compound	space group	theory	remark	calculated bandgap energy [eV]
Na₂LiPSe₄	No. 82	HSE06 hybrid DFT	-	2.3
CeSmHo₂N₄	No. 10	r2SCAN meta-GGA	4f levels left out	0.0
BaRuO₄Br	No. 12	HSE06 hybrid DFT	-	0.9
Sr2GaAlS5	Cmc21	HSE06 hybrid DFT	-	3.1